{"formula": "F on O's site in amorphous Ga2O3", "case": "at an O site originally bonded to Ga at 1.81 Å, Ga at 1.89 Å, Ga at 1.90 Å, Fermi level at the conduction band minimum, against ½F2 and ½O2", "xc": "HSE06 (relaxed in HSE06)", "remark": "a learned potential made the glass; not checked against measurements; one site in one model; the ion has left its site, so it's more like an interstitial near a neutral vacancy", "formation energy (charge -1) [eV]": -0.06}
{"formula": "interstitial O2 in an amorphous In–Ga–Zn oxide with atomic ratio In:Ga:Zn = 1:3:6", "case": "adjacent to a void, where the charge 0 state is a triplet O2 molecule with no metal bound to either O, Fermi energy at the conduction band edge, relative to gaseous O2", "xc": "r²SCAN", "remark": "a learned potential made the glass; not checked against measurements, and a related check on crystals missed; without dispersion; one site in one model; includes a lasting rearrangement of the glass", "formation energy (charge -2) [eV]": -1.35}